rev-vdW-DF2 run on In2TeSe (R3m), sheet, 1 layer finished: cleaving energy = 0.26 J/m^2
PET-OMAD-S (machine-learned potential) run on Al4C2Si (R-3m) finished: arithmetic mean of the Voigt and Reuss shear moduli = 56.98 GPa, aggregate Young's modulus Y (VRH) = 147.6 GPa, elastic stiffness constant C11 = 174.7 GPa, elastic stiffness constant C12 = 91.39 GPa, elastic stiffness constant C13 = 80.22 GPa, elastic stiffness constant C33 = 234.5 GPa